Computed values

| formula | system | method | remark | result |
|---|---|---|---|---|
| bare amorphous HfO2 | reaction MoO2Cl2 → MoO2Cl* + Cl* at a full inhibitor layer of aniline (bound by aniline → C6H6N* + H*; 1.7 per nm²), less one molecule per cell,, 1.19 nm² cell, gas at 10 Pa | transition-state theory on rev-vdW-DF2//r2SCAN+rVV10 | not checked against measurements; an upper limit; one patch of a glass that a learned potential made; the reference layer relaxed to a lower form; with estimated vibrations | decadic logarithm of the reaction probability per incident molecule at 400 °C -0.3 |
| bare TiN(100) surface | trimethylgallium adsorbed on a full inhibitor layer of aniline (bound by aniline → C6H6N* + ½ H2; 4.5 per nm²), 1.78 nm² periodic slab model | transition-state theory on r2SCAN+rVV10 | not checked against measurements; with estimated vibrations | Arrhenius desorption activation energy of the intact molecule at 250 °C 0.38 eV; log10(A_des / s⁻¹) for molecular desorption at 250 °C 16.1; log10 of the rate coefficient for molecular desorption in s⁻¹ at 150 °C 11.5; log10 of the rate coefficient for molecular desorption in s⁻¹ at 250 °C 12.4; log10 of the rate coefficient for molecular desorption in s⁻¹ at 350 °C 13.0 |
| clean (110) facet of W | reaction LaCp3 → C15H14La* + H* (by C-H scission; LaCp3 = tris(cyclopentadienyl)lanthanum) at a full inhibitor layer of aniline (bound by aniline → C6H6N* + ½ H2; 2.7 per nm²), less one molecule per cell,, 10 Pa gas pressure, 1.48 nm² cell | transition-state theory on optB88-vdW//r2SCAN+rVV10 | not checked against measurements; with estimated vibrations | log10 of the net turnover frequency in s⁻¹ at 150 °C, neglecting competing reactions 4.1; log10 of the net turnover frequency in s⁻¹ at 250 °C, neglecting competing reactions 4.1; log10 of the net turnover frequency in s⁻¹ at 350 °C, neglecting competing reactions 4.1 |
| clean (111) facet of Cu | reaction [CH3O3S]* + Hf(NMe2)4 → NMe2* + [CH3O3S]Hf(NMe2)3* (Hf(NMe2)4 = tetrakis(dimethylamido)hafnium) at a full inhibitor layer of methanesulfonic acid (bound by MeSO3H → CH3SO3* + ½ H2; 5.4 per nm²), 10 Pa gas pressure, 1.48 nm² cell | transition-state theory on optB88-vdW//r2SCAN+rVV10 | not checked against measurements; a lower path may exist; a surface atom is drawn up, over an unknown barrier; an inhibitor lifts off the surface, over an unknown barrier; from a constrained structure, not a true saddle; includes a rearrangement of the surface; other bonds change too; the product can fall back, so it assumes a further step that takes 1 s; the reference layer relaxed to a lower form; the top may be a constrained point on the way into the layer; with estimated vibrations | log10 of the net turnover frequency in s⁻¹ at 150 °C, neglecting competing reactions -5.2 |
| (2×2) oxygen-covered Ru(0001) surface (¼ ML in threefold hcp sites) | reaction HfCp(NMe2)3 → Hf(C5H5)(NMe2)2* + NMe2* (HfCp(NMe2)3 = (cyclopentadienyl)tris(dimethylamido)hafnium), 1.01 nm² periodic slab model | r2SCAN+rVV10 | not checked against measurements | adsorbed-product state energy with respect to the isolated reactants (with annealing of the surface) -2.95 eV |
| clean (110) facet of Mo | reaction C3H9Si* + H2 → C3H10Si + H* at a full inhibitor layer of (diethylamino)trimethylsilane (bound by SiMe3(NEt2) → C4H10N* + SiC3H9*; 1.3 per nm²), 10 Pa gas pressure, 1.54 nm² cell | transition-state theory on optB88-vdW//r2SCAN+rVV10 | r2SCAN+rVV10 missed its lab check on layers' densities and losses; a barrierless path may exist; a lower path may exist; the adsorbed product is no minimum; the saddle may be that of another motion | log10 of the net turnover frequency in s⁻¹ at 150 °C, neglecting competing reactions -4.7; log10 of the net turnover frequency in s⁻¹ at 250 °C, neglecting competing reactions -3.2; log10 of the net turnover frequency in s⁻¹ at 350 °C, neglecting competing reactions -2.2; log10 of the net turnover frequency in s⁻¹ at 450 °C, neglecting competing reactions -1.5 |
| amorphous SiO2 with 4.1 OH per nm² | reaction O-H* + Ru(tmm)(CO)3 → O-Ru(CO)3(tmm·H)* (Ru(tmm)(CO)3 = tricarbonyl(trimethylenemethane)ruthenium) at a full inhibitor layer of (dimethylamino)dimethyl(3,3,3-trifluoropropyl)silane (bound by SiMe2(C2H4CF3)(NMe2) + H* → SiC5H10F3* + C2H7N; 2.1 per nm²), less one molecule per cell,, 1.45 nm² cell | rev-vdW-DF2//r2SCAN+rVV10 | not checked against measurements; one patch of a glass that a learned potential made; the slab has a lower form | transition-state level, with the zero of energy at the separated reactants 0.74 eV; E_a from the adsorbed state 1.34 eV; shift of the transition-state energy by the inhibitor, inhibited less uninhibited surface, each at its best site 0.50 eV; E(adsorbed products) − E(separated reactants) -0.44 eV |
| amorphous Al2O3 with 7.2 OH per nm² | reaction O-H* + Si3H8 → O-SiH2(SiH3)* + SiH4, 1.11 nm² cell, gas at 10 Pa | transition-state theory on HSE06-D3(BJ)//r2SCAN+rVV10 | not checked against measurements; one patch of a glass that a learned potential made; other bonds change too; the slab has a lower form; with estimated vibrations | base-10 logarithm of the product desorption rate constant in s⁻¹ at 250 °C 13.0 |
| disordered RuO2 layer on Ru(0001), with 3.8 OH per nm² (a model of ruthenium's native oxide), carrying the product of O-H* + Ru(tmm)(CO)3 → O-Ru(CO)3(tmm·H)* | reaction Ru(CO)3(tmm·H)* + H2 → RuH(CO)3(tmm·H)* + H* (with that H on an atom that held the fragment), 1.57 nm² periodic slab model | optB88-vdW//r2SCAN+rVV10 | not checked against measurements; its electronic state is in doubt; one patch of a glass that a learned potential made; the reference surface relaxed to a lower form | E_a from the adsorbed state 1.48 eV; transition-state level, with the zero of energy at the separated reactants 1.35 eV; E(adsorbed products) − E(separated reactants) 0.51 eV |